Calculated properties

| formula | space group | case | theory | result |
|---|---|---|---|---|
| MgGeO2 | Pnma | - | DFT-LDA | average electron effective mass 0.58 m_0 |
| monoclinic Sn4S5Se3 | Cm, monoclinic | uniaxially strained by -1.2% along [010] | DFT (PBEsol) | maximum first-shell Se–neighbour separation r_max 2.694 Å; average lateral strain 0.261 % |